Calculated properties

CoSi₄ (P3₁21), point defect As_Si (site 2 of 3), substitution level 1/24 by optPBE-vdW → density of states within about 0.4 eV of the Fermi level 0.221 states/eV per atom
MgFeF4 (C2/c), (001) surface, 5.3 Å film by PET-OMat-S (machine-learned potential) → surface energy 0.62 J/m2
Mn5Co (P-62m), (10-10) surface, 3.7 Å film by PBEsol (remark: doubtful) → density of states within about 0.2 eV of the Fermi level 1.463 states/eV per atom, spin polarisation near the Fermi level 29.39 %, largest spin moment on one atom 1.932 μB
ordered MoSe₀.₅Te₁.₅ (Cm), isolated sheet, 2 ML by r2SCAN+rVV10 (remark: doubtful) → ionization energy 5.33 eV